PBE gives Ge2InSbTe5 (Cm, No. 8) (+4.5% biaxial strain in the (100) plane) (remark: doubtful) an ε_zz (z normal to the (100) plane) of -0.422 %.
PBEsol predicts that D022-Ga3Ti (I4/mmm, No. 139) (-0.8% biaxial strain in the (100) plane) (remark: doubtful) has an ε_zz (z normal to the (100) plane) of 0.581 %.
r2SCAN gives Nb3AsP2 (C2, No. 5) (+2.4% biaxial strain in the (100) plane) an ε_zz (z normal to the (100) plane) of -1.437 %.